DFT results

At the GGA-PBEsol level, a Co dopant on a Si site in MoSi₂ (space group I4/mmm, #139) (remark: not checked against measurements) shows a formation energy relative to the most stable Co site in the extreme Mo-rich limit, where a native defect has zero formation energy of 0.00 eV, a formation energy relative to the most stable Co site in the extreme Si-rich limit, where a native defect has zero formation energy of 5.33 eV and a formation energy relative to the most stable Co site, at the midpoint of the chemical potential range of 1.01 eV.

At the RPBE level, substitutional Co (Co_Zr) in the off-centre configuration in ZrSi₂ (space group Cmcm, #63) (remark: not checked against measurements) shows a formation energy relative to the most stable Co site in the extreme Zr-rich limit, where a native defect has zero formation energy of 2.66 eV, a formation energy relative to the most stable Co site in the extreme Si-rich limit, where a native defect has zero formation energy of 0.00 eV and a formation energy relative to the most stable Co site, at the midpoint of the chemical potential range of 0.44 eV.

At the GGA-PBEsol level, a Co dopant on a Cu site in CuAl (space group C2/m, #12) (the 4i Cu site whose nearest neighbor is Al at 2.38 Å, cell with β = 125°) (remark: not checked against measurements) shows a formation energy relative to the most stable Co site in the extreme Cu-rich limit, where a native defect has zero formation energy of 0.00 eV, a formation energy relative to the most stable Co site in the extreme Al-rich limit, where a native defect has zero formation energy of 0.00 eV and a formation energy relative to the most stable Co site, at the midpoint of the chemical potential range of 0.00 eV.

At the RPBE level, Co on Si's site in TiSi2 (space group Fddd) (with a the shortest axis and c the longest) (remark: not checked against measurements; it's magnetic in only some functionals) shows a formation energy relative to the most stable Co site in the extreme Ti-rich limit, where a native defect has zero formation energy of 0.00 eV, a formation energy relative to the most stable Co site in the extreme Si-rich limit, where a native defect has zero formation energy of 3.91 eV and a formation energy relative to the most stable Co site, at the midpoint of the chemical potential range of 1.39 eV.

At the GGA-PBEsol level, a Co dopant on a Ni site in Ni₂Si (space group Pnma, #62) (the 4c Ni site whose nearest neighbor is Si at 2.29 Å) (remark: not checked against measurements) shows a formation energy relative to the most stable Co site in the extreme Ni-rich limit, where a native defect has zero formation energy of 0.00 eV, a formation energy relative to the most stable Co site in the extreme Si-rich limit, where a native defect has zero formation energy of 0.00 eV and a formation energy relative to the most stable Co site, at the midpoint of the chemical potential range of 0.00 eV.

According to RPBE, a Co dopant on a Ni site in NiSi (space group Pnma, #62) (remark: not checked against measurements) has a formation energy relative to the most stable Co site in the extreme Ni-rich limit, where a native defect has zero formation energy of 0.00 eV, a formation energy relative to the most stable Co site in the extreme Si-rich limit, where a native defect has zero formation energy of 0.00 eV and a formation energy relative to the most stable Co site, at the midpoint of the chemical potential range of 0.00 eV.

At the GGA-PBEsol level, a Co dopant on an Al site in Al₃Zr (space group I4/mmm, #139) (the 4e Al site, D023 structure) (remark: not checked against measurements) shows a formation energy relative to the most stable Co site in the extreme Al-rich limit, where a native defect has zero formation energy of 1.46 eV, a formation energy relative to the most stable Co site in the extreme Zr-rich limit, where a native defect has zero formation energy of 0.43 eV and a formation energy relative to the most stable Co site, at the midpoint of the chemical potential range of 0.43 eV.

According to r²SCAN, a Co dopant on a Si site in Mo₃Si (space group Pm3̄n, #223) (remark: not checked against measurements; it's magnetic in only some functionals) has a formation energy relative to the most stable Co site in the extreme Mo-rich limit, where a native defect has zero formation energy of 0.00 eV, a formation energy relative to the most stable Co site in the extreme Si-rich limit, where a native defect has zero formation energy of 1.85 eV and a formation energy relative to the most stable Co site, at the midpoint of the chemical potential range of 0.00 eV.

According to r²SCAN, Co on Ru's site in Ru2Al3 (space group I4/mmm) (remark: not checked against measurements) has a formation energy relative to the most stable Co site in the extreme Ru-rich limit, where a native defect has zero formation energy of 1.16 eV, a formation energy relative to the most stable Co site in the extreme Al-rich limit, where a native defect has zero formation energy of 0.00 eV and a formation energy relative to the most stable Co site, at the midpoint of the chemical potential range of 0.00 eV.

According to r²SCAN, a Co dopant on a Si site in VSi₂ (space group P6₂22, #180) (remark: not checked against measurements; it's magnetic in only some functionals) has a formation energy relative to the most stable Co site in the extreme V-rich limit, where a native defect has zero formation energy of 0.00 eV, a formation energy relative to the most stable Co site in the extreme Si-rich limit, where a native defect has zero formation energy of 4.03 eV and a formation energy relative to the most stable Co site, at the midpoint of the chemical potential range of 1.40 eV.

According to r²SCAN, a Co dopant on an Al site in NiAl (space group Pm3̄m, #221) (remark: not checked against measurements) has a formation energy relative to the most stable Co site in the extreme Ni-rich limit, where a native defect has zero formation energy of 0.01 eV, a formation energy relative to the most stable Co site in the extreme Al-rich limit, where a native defect has zero formation energy of 2.06 eV and a formation energy relative to the most stable Co site, at the midpoint of the chemical potential range of 1.03 eV.

According to GGA-PBEsol, off-center Co on Sc's site in Al3Sc (space group Pm-3m) (remark: not checked against measurements; it's magnetic in only some functionals) has a formation energy relative to the most stable Co site in the extreme Al-rich limit, where a native defect has zero formation energy of 0.00 eV, a formation energy relative to the most stable Co site in the extreme Sc-rich limit, where a native defect has zero formation energy of 2.77 eV and a formation energy relative to the most stable Co site, at the midpoint of the chemical potential range of 1.08 eV.